Simulation summary

SnTi2SrO6 [R3m, #160] was studied in DFT-HSE06, where its theoretical direct band gap equals 2.75 eV.